Crystal & Symmetry & Method & Calculated electronic band gap [eV] \\
\hline
Mg3Cd3SeTe5 & P3m1 & DFT (PBE) & 1.16 \\
cubic perovskite CsPbI₃ & - & LDA (VWN) & 1.31 \\